DFT results

mBEEF gives Ni4MnGe3 (space group Im-3m) (remark: not the ground state) a cell volume per atom of 12.1 Å³/atom.